Simulation summary

Ir$_{3}$PdZr$_{4}$ [Pm, no. 6]
functional: r2SCAN
average Bader volume of Zr: 13.5 Å^3
average Bader volume of Ir: 24.4 Å^3
average Bader volume of Pd: 21.3 Å^3

CsLiNpCl<sub>6</sub> [P-31c, no. 163]
functional: r²SCAN+U
magnetic moment per atom: 0.3 μ_B/atom

KIn2TiCl6 [P-1]
functional: r²SCAN+U+rVV10
magnetic moment per atom: 0.1 μ_B/atom

C$_{15}$H$_{14}$O$_{7}$ [P2$_{1}$, no. 4]
functional: HSE06
theoretical minimum direct energy gap: 4.44 eV
theoretical band gap including spin-orbit coupling: 4.44 eV

Ga$_{16}$Hf$_{6}$Ni$_{7}$ [Fm$\bar{3}$m, no. 225]
functional: r2SCAN
plasma energy: 2.69 eV
Fermi-surface rms average of v$_{F}$: 3.56 ×10⁵ m/s
figure of merit ρ$_{0λ}$: 28.8 ×10⁻¹⁶ Ω m²

IrSnY$_{2}$ [P4/mmm, no. 123]
functional: r2SCAN
density of electronic states at ε$_{F}$: 0.62 per eV per atom

CoPd$_{5}$Pt$_{6}$ [Immm, no. 71]
functional: r2SCAN
partial DOS of Co 3d states at E$_{F}$ per eV and Co atom: 0.82
partial DOS of Pd 4d states at E$_{F}$ per eV and Pd atom: 1.05
partial DOS of Pt 5d states at E$_{F}$ per eV and Pt atom: 1.14

Ni$_{3}$Pd$_{2}$V$_{2}$ [C2/m, no. 12]
functional: r2SCAN
remark: metallic, and in good metals electrons carry most of the heat
bulk modulus divided by modulus of rigidity: 2.54
longitudinal wave velocity: 5.86 km/s
S-wave velocity V$_{S}$: 2.98 km/s
mean acoustic wave velocity: 3.34 km/s
T$_{Debye}$: 429 K
theoretical minimum κ$_{L}$: 1.2 W/(m·K)